formula; symmetry; functional; result
CH₅N₇O₃; #15; r2SCAN+rVV10; "number of electrons in occupied 2p states per C atom 1.7; band center ε_2p − E_VBM of occupied C states -6.20 eV; number of electrons in occupied 1s states per H atom 0.5; band center ε_1s − E_VBM of occupied H states -7.83 eV; number of electrons in occupied 2p states per O atom 4.5; band center ε_2p − E_VBM of occupied O states -3.03 eV"
ScAu₂Al₂; #129; r²SCAN; "wavelength of the reflectance dip 510 nm; reflectivity at the dip 48 %"
WFe₃Al₂; #123; r²SCAN; "plasma energy ħω_p 3.19 eV; rms Fermi velocity ⟨v_F²⟩^(1/2) 3.20 ×10⁵ m/s; interconnect figure of merit ρλ 16.5 ×10⁻¹⁶ Ω m²; minimum plasma energy ħω_p 2.18 eV; maximum plasma frequency 3.59 eV; figure of merit ρλ along the optimal transport axis 13.0 ×10⁻¹⁶ Ω m²"
Sr₂SnS₅; #18; r²SCAN; average electron effective mass 0.46 m₀